First-principles data

crystal & space group & theory & result \\
\hline
La2Ni4InAl & P-3m1 & DFT-r2SCAN & Bader partial charge averaged over La sites 1.39 e; Bader partial charge averaged over Ni sites -0.95 e; Bader partial charge averaged over In sites -0.08 e; Bader partial charge averaged over Al sites 1.08 e \\
PtPdNi2V & P21/m & DFT-r2SCAN & Bader partial charge averaged over V sites 1.27 e; Bader partial charge averaged over Ni sites -0.04 e; Bader partial charge averaged over Pd sites -0.28 e; Bader partial charge averaged over Pt sites -0.91 e \\
InRhZr6 & R-3 & DFT-r2SCAN & Bader partial charge averaged over Zr sites 0.65 e; Bader partial charge averaged over Rh sites -2.47 e; Bader partial charge averaged over In sites -1.42 e \\
La3CuGe & C2/m & DFT-r2SCAN & Bader partial charge averaged over La sites 1.00 e; Bader partial charge averaged over Cu sites -1.18 e; Bader partial charge averaged over Ge sites -1.83 e \\
AlBeB & F-43m & DFT-r2SCAN & Bader partial charge averaged over Be sites 1.58 e; Bader partial charge averaged over Al sites 2.26 e; Bader partial charge averaged over B sites -3.84 e \\
Ni2GeP & Pbcm & DFT-r2SCAN & Bader partial charge averaged over Ni sites 0.03 e; Bader partial charge averaged over Ge sites 0.22 e; Bader partial charge averaged over P sites -0.28 e \\
CuCoSb & P4/nmm & DFT-r2SCAN & Bader partial charge averaged over Co sites 0.04 e; Bader partial charge averaged over Cu sites 0.00 e; Bader partial charge averaged over Sb sites -0.04 e \\
Pd3IrSc2Ge4 & P-4m2 & DFT-r2SCAN & Bader partial charge averaged over Sc sites 1.64 e; Bader partial charge averaged over Ir sites -0.98 e; Bader partial charge averaged over Pd sites -0.82 e; Bader partial charge averaged over Ge sites 0.04 e \\
In2SiF6 & P63mc & DFT-r2SCAN & Bader partial charge averaged over In sites 0.97 e; Bader partial charge averaged over Si sites 3.41 e; Bader partial charge averaged over F sites -0.89 e \\
Cs4U3Si4O17 & Cm & r²SCAN+U & Bader partial charge averaged over Cs sites 0.89 e; Bader partial charge averaged over U sites 2.85 e; Bader partial charge averaged over Si sites 3.32 e; Bader partial charge averaged over O sites -1.49 e \\
FeLa3O6 & Cmc21 & r²SCAN+U & Bader partial charge averaged over La sites 2.14 e; Bader partial charge averaged over Fe sites 1.73 e; Bader partial charge averaged over O sites -1.36 e \\
PbTl2KCl5 & Cmc21 & r²SCAN+rVV10 & Bader partial charge averaged over K sites 0.85 e; Bader partial charge averaged over Tl sites 0.74 e; Bader partial charge averaged over Pb sites 1.31 e; Bader partial charge averaged over Cl sites -0.73 e \\